When the (1 0 0) facet of tetragonal Co₂RhNb₂ (P4/mbm) (13.5 Å thick layer) is calculated with HSEsol, the vacuum work function is 4.09 eV.
We ran r2SCAN+rVV10 on the (101̄0) facet of hexagonal AlCoHf (P6̄2m) (17.7 Å thick layer) and found that its vacuum work function is 4.14 eV.
We ran PBEsol+SOC on the (010) surface of FeCo3Pt (P21/m) (3.6 Å film) and found that its vacuum work function is 4.78 eV.
We ran r²SCAN on the (0 1 0) facet of monoclinic Au₂La₃Si₄ (C2/m) (6.4 Å thick layer) and found that its vacuum work function is 3.49 eV.
When the (1 1 0) facet of tetragonal Ni₃Ir (P4/mmm) (5.5 Å thick layer) is calculated with PBEsol, the vacuum work function is 5.21 eV.
When a thin film exposing the (001) face of Zr₃Se₄ (thickness t ≈ 12 Å) is calculated with LDA, the vacuum work function is 4.89 eV.
When the (112̄0) facet of rhombohedral Ni₃Pd₃Co (R3m) (3.9 Å thick layer) is calculated with r²SCAN, the vacuum work function is 4.51 eV.
When the (1 0 0) facet of tetragonal AlPt₂Mg (I4/mmm) (10.2 Å thick layer) is calculated with PBEsol, the vacuum work function is 4.50 eV.
When the (1 1 0) facet of cubic ZnAuPdSc (F4̄3m) (11.3 Å thick layer) is calculated with LDA, the vacuum work function is 3.89 eV.
We ran r²SCAN on a thin film exposing the (010) face of In₅Ag₂Sr (~12 Å thick, indexed on the ordered crystal's axes) and found that its vacuum work function is 4.04 eV.
We ran PBEsol on a (010) film of Cu2SnS3 (about 11 Å thick (on the ordered crystal's own axes), with O for the outermost S) and found that its vacuum work function is 4.63 eV.
We ran SOGGA on the (101̄1) facet of rhombohedral Pt₄Rh (R3̄m) (4.8 Å thick layer) and found that its vacuum work function is 5.63 eV.